Calculated properties

compound & space group & case & method & remark & result \\
\hline
Rh & Fm3̄m & random distribution of Si on the Rh sublattice, defect-to-lattice-site ratio 2.9:100 & LDA on PBEsol geometries & - & density of states at the Fermi level 1.2 states/(eV atom) \\
gas-phase dissociation MoO2(NEtMe)⁻ → MoO(NEtMe) + O⁻ & - & - & ωB97M-V//ωB97X-D3(BJ) & not checked against measurements & dissociation energy (T = 0 K) 6.65 eV \\
wet-etch step in which aqueous OH⁻ and N(CH₃)₄⁺ together break the Si-Ge bond of the SiGe model SiH₂(GeH₃)-GeH₃ & - & associative route in 1 M pre-associated etchant with 3 extra explicit solvent waters & LC-ωPBE-D3(BJ)/SMD//B3LYP-D4 & this method missed its lab check; the change with temperature is unreliable; a structure keeps a stray imaginary mode; the vibrations don't confirm a saddle; ωB97M-V's barriers for Ge and SiGe are far above those from measured etch rates & log10 of the pseudo-first-order Eyring rate constant per bond in s⁻¹ at 80 °C and 1 mol/L preassociated etchant 3.6 \\
F adatom defect in free-standing monolayer SnO & - & - & rev-vdW-DF2 & not checked against measurements & formation energy for charge state q = 0, with F₂ gas as the source -2.14 eV \\